{"formula": "WTa3", "sg": "P4/mmm, No. 123", "xc": "DFT (PBEsol)", "phonon-limited resistivity at 300 K [μΩ cm]": 10}